With r2SCAN+rVV10, we obtain for L12 TaRh3 in Pm-3m, no. 221 (uniaxial strain ∥ [001]: +2.4%, transverse dimensions constant) a density of states within about 0.2 eV of the Fermi level of 0.504 states/eV per atom, a mean Fermi velocity of 5.404 10⁵ m/s, an energy relative to the unstrained cell of 11.26 meV/atom and a uniaxial stress, positive in tension of 10.38 GPa.
With LAK, we obtain for cubic LuH2 a density of states within about 0.4 eV of the Fermi level of 0.178 states/eV per atom.
Calculations on P3Cl in Cmc21 with DFT (LDA) (remark: without LO-TO splitting) yield a top optical phonon of 470 cm⁻¹.
With r2SCAN+rVV10, we obtain for ordered WSe1.5Te0.5 in P3m1, no. 156 (+3% isotropic strain within the (0001) plane) a lattice constant a of 3.457 Å, a lattice constant c of 13.24 Å, a density of 8.875 g/cm³, a mean distance to the nearest neighbour of 2.588 Å, a shortest distance from Te to its first shell of neighbours of 2.716 Å and a longest distance from Te to its first shell of neighbours of 2.716 Å.
Calculations on AgCuPS4 in I-4, no. 82 (-3% isotropic strain within the (001) plane) with DFT-PBEsol (remark: without LO-TO splitting) yield a top optical phonon of 522 cm⁻¹.
With DD-r2SCANH, we obtain for Zn2Si2P2SbAs in P1, no. 1 a calculated band gap of 1.52 eV.
Calculations on In2Ga3P3Se3 in Pmm2, no. 25 (same cell size and shape as In2Ga3P3S3) with DFT-PBEsol yield a calculated smallest direct gap of 0.508 eV.
With DFT-HSE06, we obtain for ordered Zn0.5Cd0.5Se in P4/mmm, no. 123 an energy of formation of -0.54 eV per atom.
With DFT-PBEsol, we obtain for RbFe2As2 in I4/mmm a volume of 19.7 Å³ per atom.
Calculations on SnSi11 in P-4m2 with PET-OMat-S (machine-learned potential) (remark: without LO-TO splitting) yield a top optical phonon of 493 cm⁻¹.
With r2SCAN+D3(BJ), we obtain for Rb2PdS2 in Immm, no. 71 a volume of 25.8 Å³ per atom.
With PET-OMAD-S (machine-learned potential), we obtain for TaV2Mo5 in I4/mmm, no. 139 (same cell size and shape as TaNb2Mo5) a lowest optical phonon at the zone centre (negative if imaginary) of 124.4 cm⁻¹.